amorphous-phase Zr2Al2O7, reaction Al-O + NH3 → Al-NH2 + H-O of one molecule with one Al-O bond, one representative site: d(Al–O) = 1.78 Å, attacked Al neighbors 5 O, leaving O neighbors 2 Al + 1 Zr, ∠Al–O–X = 95°, 136° from this bond
functional: r2SCAN+rVV10
remark: a learned potential made the glass; other bonds change too; the attacked bond doesn't fully break; includes a lasting rearrangement of the glass
zero-point correction to the transition-state energy (relative to the free gas and the empty glass): 0.04 eV
zero-point correction to the reaction energy (from the free gas and the empty glass): 0.16 eV

rutile-type TiO2 with 2 substitutional Al on the Ti sublattice and 1 vacancy on the O sublattice per 8-formula-unit cell, most stable configuration found, (001)-oriented film, +1% in-plane biaxial strain, Cm symmetry, axes of the ideal rutile cell, a ≤ b
functional: DFT (LDA)
remark: the same calculation in PBEsol on the r2SCAN+rVV10 structure missed its lab check
optical permittivity along a: 5.55
optical permittivity along b: 5.55
optical permittivity along c: 6.53

α-Al2O3, silicon interstitial, charge state +4, free-carrier scattering neglected, defect concentration 1 × 10²⁰ cm⁻³, directionally averaged
functional: PBEsol (partly with r2SCAN force constants) + T-matrix and Boltzmann transport
remark: the same calculation in r2SCAN missed its lab check on dopants that give free carriers; the defect's scattering is probably a little low
lattice thermal conductivity at 300 K (with only the defect's force-constant change, as if it had no mass): 26.6 W/(m K)

Ruddlesden-Popper Sr3Ti2O7 with 1 Sr replaced by Pb per 2 formula units, stress-free, space group P1, the ideal Ruddlesden-Popper cell's axes a ≤ b
functional: DFT (LDA)
remark: not checked against measurements; the cell is polar, so this may be a frozen ferroelectric's response; includes local shifts around the defects
ionic polarization from formal charges: 6.3 μC/cm²